Simulation summary

Q: What does HSE06 give for Sb vacancy in ZnSnSbAs [Cc]?
A: The (0/1-) level relative to the valence band maximum is 0.18 eV and the (0/1-) level's depth below the conduction band minimum is 0.34 eV.

Task: estimate the r2SCAN with spin–orbit coupling result for spinel CrGeLiO4 [Imma].
Answer: MAE density 0.067 MJ/m³ and magnetic anisotropy ΔE 0.029 meV per magnetic atom

Q: What does r²SCAN give for triclinic F8HgNa2Y [P-1]?
A: The V_zz(Hg) is -9.96 ×10²¹ V/m², the EFG asymmetry (Hg) is 0.10, the magnitude of the Hg quadrupole coupling constant is 93.2 MHz and the highest zero-field quadrupole resonance frequency of the Hg nuclei is 46.7 MHz.

Q: What does r²SCAN give for orthorhombic AlLa3Sn2 [Pnma]?
A: The Curie–Weiss θ is 123 K.

Task: estimate the r²SCAN result for orthorhombic ordered Sr0.5Ca0.5CO3 [Pmc21].
Answer: polaronic electron mass 3.7 mₑ

Task: estimate the r²SCAN result for LaYIn [P63/mmc].
Answer: magnetic ordering (Curie) temperature 151 K, mean-field transition temperature T_MF 265 K, Curie–Weiss θ 255 K and total magnon bandwidth W_mag 521 meV

Q: What does r²SCAN give for Mg3BiN [C2/m]?
A: The visible light transmission (VLT) through a 10 nm film is 34 %.

Q: What does HSE06 with spin–orbit coupling give for conduction-band electrons in trigonal Al2BaO8Ti2 [P-3] (remark: The electrons are so heavy that they may hop rather than move in bands, which the calculation assumes)?
A: The maximum PF/τ at 300 K is 19 ×10¹⁰ W/(m K² s), the maximum PF/τ at 600 K is 19 ×10¹⁰ W/(m K² s) and the maximum PF/τ at 900 K is 16 ×10¹⁰ W/(m K² s).